According to r2SCAN+rVV10, Ga$_{2}$Te$_{5}$ (I4/m) has an electron band mass of 0.22 m_0.

According to r2SCAN meta-GGA, FrSbF6 (R-3) has an electron band mass of 0.77 m_0.

At the r2SCAN meta-GGA level, Tm$_{5}$As$_{2}$O$_{10}$Cl (C2/m) shows an electron band mass of 1.60 m_0.

At the r2SCAN+rVV10 level, AlTe (Fmm2) shows an electron band mass of 0.38 m_0.

At the r2SCAN meta-GGA level, K2Zn3F8 (C2/m) shows an electron band mass of 0.57 m_0.

According to r2SCAN meta-GGA, Sr$_{2}$BiSbO$_{6}$ (P2$_{1}$/c) has an electron band mass of 0.47 m_0.

According to r2SCAN+U, Ba2CrSnO6 (I4/mmm) has an electron band mass of 3.40 m_0.

According to r2SCAN+rVV10, Cs$_{2}$(N$_{3}$)I (P4/mbm) has an electron band mass of 0.64 m_0.